Calculations on the reaction O-AlMe2* + H2O2 → O-AlMe(OOH)* + CH4 (co-reactant's ligand exchange; following O-H* + AlMe3 → O-AlMe2* + CH4; the grafted Al is bonded to one O and one OH of the surface) on α-cristobalite SiO2(101) surface with 4.9 single silanol groups/nm² (A_cell = 1.63 nm²) with HSE06-D3(BJ)//r²SCAN+rVV10 with a ωB97M-V cluster correction (remark: not checked against measurements) yield an energy change on reactant adsorption (adsorbed minus separated) of -0.77 eV, a ΔE_rxn (separated reactants → separated products) of -1.23 eV and a reaction energy ΔE from non-interacting reactants to adsorbed products, desorption not included of -1.08 eV.